According to PBEsol, ZnCdHg₂S₄ (space group #6) (superlattice with 3/3 periodicity) (remark: doubtful: the gap is so narrow that the bands may be inverted) has a hole effective mass mh* harmonically averaged over directions of 0.133 mₑ.
At the LDA level, AlPS₂Se₂ (space group #81) shows a hole effective mass mh* harmonically averaged over directions of 0.912 mₑ.
According to PBE, MgZnSnSiO₆ (space group #146) (superlattice with 1/1 periodicity) (remark: doubtful) has a hole effective mass mh* harmonically averaged over directions of 2.194 mₑ.
At the r²SCAN level, cubic BaTiO₃ (space group #221) (remark: doubtful) shows a hole effective mass mh* harmonically averaged over directions of 1.189 mₑ.